First-principles data

r2SCAN gives a Ga atom (bonded to 4 O at 1.81 to 1.89 Å) (the higher in coupling of 2 such) in amorphous Ga-Zn oxide (Ga:Zn = 1:2) (defect-free, quenched sample 4) (remark: such values missed their lab check; a learned potential made the glass) a NQCC C_Q for Ga-71 of 15.1 MHz and an electric field gradient asymmetry parameter of 0.60.